{"compound": "ZrAsTe", "space_group": "P4/nmm", "method": "r2SCAN+rVV10", "density [g cm⁻³]": 7.29, "formation energy with respect to competing phases [meV/atom]": 52, "cohesive energy [eV atom⁻¹]": 4.83, "density of states at the Fermi level [per eV per atom]": 0.33}